Simulation summary

[r²SCAN+rVV10] (NO)(PF6) (P21): volumetric mass density = 2.82 g/cm^3, cohesive energy = 3.97 eV atom⁻¹
[r²SCAN] Zn13Rb (Fm-3c): volumetric mass density = 6.82 g/cm^3, cohesive energy = 1.50 eV atom⁻¹, N(EF) = 0.14 per eV per atom
[r²SCAN+D4] 2H-MoS2: volumetric mass density = 4.84 g/cm^3, ΔE vs. competing phases = -251 meV/atom [experimental value: density 4.998 g/cm³ (2H1, calculated from cell data, X-ray)]
[r²SCAN] Ga2ZnIr (P42nm): volumetric mass density = 9.31 g/cm^3, cohesive energy = 3.96 eV atom⁻¹